Calculated properties

| crystal | system | functional | remark | result |
|---|---|---|---|---|
| thermal ALD of TaN on N-terminated ε-TaN(10-11) from Ta(CH3)3Cl2, then (CH3)2NNH2 | doses: 10 Pa for 2 s then 100 Pa for 10 s, with 5 s purges | a mean-field microkinetic model on RPBE//rev-vdW-DF2 (worse than guessing on published processes) | this model missed its lab check; the model lacks some of a nitride's states, so a lack of growth may be false; growth from the precursor alone may be false; the model has no sink for the precursor's carbon, so any that stays limits growth; no growth of TaN, with solid C favoured; that may be false, as this functional puts deposition too far uphill | net N GPC at 100 °C 0.00 atoms/nm²; net Ta GPC at 100 °C 0.00 atoms/nm²; net N GPC at 200 °C 0.00 atoms/nm²; net Ta GPC at 200 °C 0.00 atoms/nm²; net N GPC at 300 °C 0.00 atoms/nm²; net Ta GPC at 300 °C 0.00 atoms/nm² |
| thermal atomic layer deposition of TiN from TiI4, followed by H2 and then NH3, on the mixed N/Ti-terminated TiN(100) surface | doses: 10 Pa for 2 s then 100 Pa for 10 s then 100 Pa for 10 s, with 5 s purges | a mean-field microkinetic model on rev-vdW-DF2 (worse than guessing on published processes) | this model missed its lab check; the model lacks some of a nitride's states, so a lack of growth may be false; whether it grows is reversed if a metal atom can join or leave the film with one halogen; no growth of TiN; that may be false, as this functional puts deposition too far uphill | net N GPC at 400 °C 0.038 atoms/nm²; net Ti GPC at 400 °C 0.038 atoms/nm² |